Simulation summary

[HSE] ordered KMgP0.5As0.5 in P4mm: theoretical smallest direct gap = 2.261 eV
[PET-OMat-S (machine-learned potential)] AgTi4SnC2 in P-6m2 (remark: without LO-TO splitting): top optical phonon = 620 cm-1
[GGA-PBEsol] MgZr4Ag in P4/mmm: density of states within about 0.2 eV of the Fermi level = 0.949 states/eV per atom, shear modulus (Hill average) = 29.58 GPa, Young's modulus (Hill average) = 78.27 GPa, elastic constant C11 = 121.3 GPa, elastic constant C12 = 29.57 GPa, elastic constant C13 = 66.11 GPa
[r²SCAN] PdAuAgCu in P4mm: resistivity from phonons at 300 K (in the basal plane) = 2.394 μΩ cm, resistivity from phonons at 300 K (along c) = 2.226 μΩ cm, electron-phonon coupling constant λ = 0.105, electrons' mean free path at 300 K = 50.41 nm
[HSE] Hf2TiRh3 in P4/mmm (remark: doubtful: it includes the strain energy of another functional's geometry): energy of formation = -0.95 eV/atom
[r²SCAN] TaGaF6 in Fm-3m: hole mass (harmonic mean over directions) = 1.023 m_e
[GGA-PBEsol] Zr2VZn in P4/mmm: volume = 17.7 Å³/atom
[r²SCAN] Cd4Zn2SSe5 in P3m1: volume = 26.2 Å³/atom
[MACE-MPA-0 (machine-learned potential)] ordered Cs0.5K0.5NbO3 in R3m: energy of formation = -2.49 eV/atom
[vdW-DF2] Al2NP in P3m1, -1% isotropic strain within the (0001) plane (remark: doubtful: the gap is so narrow that the bands may be crossed or inverted): theoretical smallest direct gap = 0.062 eV
[GGA-PBEsol] ordered In0.25Ga0.75Sb0.75As0.25 in Cm: energy of formation = -0.12 eV/atom
[WC] Nb2AuC in R-3m: density of states within about 0.2 eV of the Fermi level = 0.510 states/eV per atom, mean Fermi velocity = 4.712 10⁵ m/s
[r2SCAN+rVV10] Ba2H2O2ClBr in P3m1 (remark: doubtful: it includes the strain energy of another functional's geometry): energy of formation = -2.34 eV/atom
[MVS] K6O2S in P-31m: theoretical band gap = 1.44 eV
[r2SCAN+D3(BJ)] RbNa2SbO4 in I-42m, +1% isotropic strain within the (001) plane: static permittivity = 6.2
[r2SCAN+D3(BJ)-ATM] AgZnAsO4 in I-4: static permittivity = 7.8
[PET-OMAD-S (machine-learned potential)] ZnNbF6 in P312, +2.4% isotropic strain within the (0001) plane: energy relative to the unstrained cell = 2.560 meV/atom, mean in-plane stress, positive in tension = 1.310 GPa
[r²SCAN] ordered Mg0.25Cd0.75Te in P3m1 (remark: without LO-TO splitting): top optical phonon = 258 cm-1
[GGA-PBEsol] Ba2AuAs in R-3m: shear modulus (Hill average) = 13.58 GPa, Young's modulus (Hill average) = 35.07 GPa, elastic constant C11 = 53.32 GPa, elastic constant C12 = 17.74 GPa, elastic constant C13 = 24.30 GPa
[SevenNet-l3i5+D3(BJ) (machine-learned potential)] F in R-3m, at 1 gigapascals: lowest optical phonon at the zone centre (negative if imaginary) = -136.6 cm⁻¹
[r²SCAN] Ca3Ta2O8 in R-3m: density = 5.391 g/cm³, mean distance to the nearest neighbour = 1.946 Å, lattice constant a = 5.899 Å, lattice constant c = 18.71 Å, mean distance from Ca to its 4 nearest neighbours = 2.347 Å
[GGA-PBEsol] Cd2SrO3 in P-3m1: volume = 14.1 Å³/atom
[Hartree-Fock] SrMg2Sb2 in I4/mmm: highest zone-centre vibration of the computed cell = 312.7 cm⁻¹
[M08-SO] Ba3SrNb2O9 in P-3m1, -1.2% isotropic strain within the (0001) plane: theoretical smallest direct gap = 7.525 eV